First-principles data

crystal  space group  functional  remark  result  measured
Pb$_{2}$TlSe$_{2}$Cl  I4/mmm  r²SCAN  without LO-TO splitting  ω$_{max}$(Γ) 142 cm^-1  -
CuLi$_{5}$N$_{2}$  Pmmm  r²SCAN  -  mean atomic volume 10.7 Å³ per atom  -
germanium monoselenide  Cmc2$_{1}$  r²SCAN+rVV10  -  ρ 5.51 g/cc; E$_{compound}$ − E$_{competing}$ phases 62 meV per atom; E$_{coh}$ 3.56 eV atom⁻¹  GeSe (Pnma): cohesive energy = 3.33 eV per atom (heats of formation); GeSe (orthorhombic, Pnma): density = 5.56 g/cm³
AgTe$_{2}$  P$\bar{3}$m1  r²SCAN+rVV10  -  mean atomic volume 26.2 Å³ per atom  -